An O atom (bonded to 2 Ga and 1 Zn; 2.37 Å from the defect) at interstitial H (charge +1; as a hydroxyl; nearest metals In at 2.8 Å, In at 2.8 Å, Ga at 2.8 Å, In at 2.9 Å and Ga at 2.9 Å) in underdense amorphous InGaZnO4 of density 4.75 g/cm³ was studied in r²SCAN (remark: such values missed their lab check; a learned potential made the glass), where its NQCC C_Q for ¹⁷O equals 5.20 MHz and its quadrupolar asymmetry equals 0.35.